Computed values

Li2PtO3 (C2/m), at 15 GPa
functional: r²SCAN
volume: 8.4 Å³ per atom

cubic ScNi4Zn (F-43m)
functional: WC
density of states within about 0.2 eV of the Fermi level: 0.647 states/eV per atom

hexagonal LiAlS2 (P6_3/mmc)
functional: LDA
hole mass (harmonic mean over directions): 0.733 m_e

trigonal NbTiSSe3 (P3m1)
functional: GFN1-xTB (tight binding)
remark: doubtful: it relaxed to a cell whose proportions differ from the given one's by over 8%
density of states within about 0.2 eV of the Fermi level: 1.253 states/eV per atom

CdI2-type PdTe2, uniaxial ε_[0001] = -2.25%, ε⊥ = 0
functional: GGA-PBEsol
density of states within about 0.2 eV of the Fermi level: 0.484 states/eV per atom
mean Fermi velocity: 6.849 10⁵ m/s
energy relative to the unstrained cell: 3.317 meV/atom
uniaxial stress, positive in tension: -1.970 GPa

orthorhombic Sc3AlSi2 (Immm)
functional: HSE
formation energy: -0.76 eV per atom

RbAlSe2 (R-3m)
functional: GGA-PBEsol
elastic constant C13: 23.56 GPa
elastic constant C33: 92.85 GPa
elastic constant C44: 25.38 GPa
Poisson's ratio (Hill average): 0.262
longitudinal speed of sound in a polycrystal: 4.235 km/s
transverse speed of sound in a polycrystal: 2.407 km/s

trigonal RbLiZrF6 (P312)
functional: GGA-PBEsol
shear modulus (Hill average): 11.12 GPa
Young's modulus (Hill average): 28.98 GPa
elastic constant C11: 45.48 GPa
elastic constant C12: 20.64 GPa
elastic constant C13: 14.97 GPa

tetragonal Ti5Pd (P4/mmm)
functional: PBEsol+DMFT
largest lasting moment of a d shell in the paramagnet: 0.295 μB
largest instantaneous moment of a d shell: 1.700 μB
mass enhancement of the quasiparticles: 1.214

tetragonal Hf8In (I4/mmm)
functional: LDA
remark: doubtful: it includes the strain energy of another functional's geometry
formation energy: -0.04 eV per atom

orthorhombic ordered Mg0.75Hg0.25O (Cmmm)
functional: r²SCAN
formation energy: -2.20 eV per atom

In3AuBi4 (I-42m), on the lattice of In3AuSb4
functional: HSE
density of states within about 0.2 eV of the Fermi level: 0.393 states/eV per atom